DFT results

CoAgCuBr₄ (I-4), +3% uniaxial strain along [110] by r²SCAN+rVV10 → magnetization M 0.4 Bohr magnetons per atom
Ba3OSe2 (P-3m1) by SevenNet-0 (machine-learned potential) → lowest optical-branch frequency at the BZ center (negative for an imaginary mode) -48.89 cm^-1